PET-OMat-S (machine-learned potential) gives tetragonal RuSi2V5 [P-4m2] an elastic stiffness coefficient c44 of 100.8 GPa, an isotropic Poisson ratio (VRH) of 0.276, a polycrystalline longitudinal sound velocity of 7.229 km/s, a shear sound speed (polycrystalline) of 4.021 km/s and a Debye temperature (elastic) of 567.3 K.
MACE-MPA-0 (machine-learned potential) gives Rh3GaGe2 [P6/mmm] an elastic stiffness coefficient c44 of 55.07 GPa, an isotropic Poisson ratio (VRH) of 0.307, a polycrystalline longitudinal sound velocity of 5.328 km/s, a shear sound speed (polycrystalline) of 2.814 km/s and a Debye temperature (elastic) of 365.4 K.